Calculated properties

C vacancy with 4 N in place of 4 Si beside it near the interface of SiO2 on the polar faces of 4H-SiC, 3.8 Å deep in 4H-SiC, interface 1, Si-face (0001) 4H-SiC/SiO$_{2}$ | r²SCAN (remark: one site in one model; includes a wider rearrangement of the stack; not checked against measurements) | passivation reaction energy (negative if exothermic) exchanging atoms with N2 molecules and Si (Fermi level at mid-gap of 4H-SiC): 7.48 eV
N substituting for the Si atom at a dangling-bond site (three Si back bonds) near the Al$_{2}$O$_{3}$/Si(001) interface, depth 0.9 Å in the Si, upper (001) face against Al$_{2}$O$_{3}$, interface 1 | r²SCAN (remark: one site in one model; not checked against measurements) | passivation reaction energy (negative if exothermic) exchanging atoms with N2 molecules and Si (Fermi level at mid-gap of Si): -1.48 eV